First-principles data

formula; symmetry; functional; remark; Pugh's ratio B/G; speed of longitudinal sound waves [km/s]; speed of sound (transverse waves) [km/s]; average sound velocity [km/s]; θ_D [K]; glass limit of κ_lat [W m-1 K-1]
B24Ba3Ca; P4/mmm; r²SCAN; metallic, and in good metals electrons carry most of the heat; 1.22; 9.03; 5.65; 6.22; 836; 2.3